According to r²SCAN+rVV10, the (310) face of AgPS (space group I-4) (remark: perhaps lowered by a distortion) has a surface energy γ of 0.28 J/m^2. According to r2SCAN, the (0001) face of TiGa₄C₄ (space group P-3m1) has a surface energy γ of 0.46 J/m^2. According to r2SCAN, the (100) face of GdPd₃ (space group Pm-3m) has a surface energy γ of 1.64 J/m^2. At the r2SCAN level, the (521) face of Nb₅Ni₄P₄ (space group I4/m) (no spin) shows a surface energy γ of 2.26 J/m^2. At the r2SCAN level, the (131) face of Ti₃MoRe₂ (space group Cmmm) shows a surface energy γ of 2.61 J/m^2. According to r²SCAN+rVV10, the (021) surface of Au2SnSe3 (space group Cc) (remark: may be polar) has a surface energy γ of 0.42 J/m^2. At the r2SCAN level, the (110) face of InTi₈Nb₈Sb₇O₄₈ (space group P1) shows a surface energy γ of 0.87 J/m^2. At the r2SCAN level, the (100) face of ordered HgSe₀.₈₇₅S₀.₁₂₅ (space group F-43m) shows a surface energy γ of 0.15 J/m^2. According to r²SCAN+rVV10, the (101) face of CaAuIn (space group Pnma) has a surface energy γ of 0.92 J/m^2. According to r2SCAN, the (111) face of orthorhombic SrNbO₃ has a surface energy γ of 1.50 J/m^2. At the r2SCAN level, the (10-2) face of BiSc₆Se₃ (space group P2₁/m) shows a surface energy γ of 0.77 J/m^2. According to r²SCAN+rVV10, the (11-22) face of nickeline (nickel monoarsenide) (space group P6₃/mmc) (no spin) has a surface energy γ of 1.26 J/m^2. According to r2SCAN, the (10-1) face of Mg₄Ti₅GeO₁₆ (space group Cm) has a surface energy γ of 1.14 J/m^2. According to r2SCAN, the (110) face of Ba₂Ir₃O₈ (space group C2/m) has a surface energy γ of 0.80 J/m^2. At the r2SCAN level, the (010) face of BiTiNbO₆ (space group Pna2₁) shows a surface energy γ of 0.77 J/m^2. According to r2SCAN, the (001) face of Mn₂Co₃Al (space group Cmmm) has a surface energy γ of 2.27 J/m^2.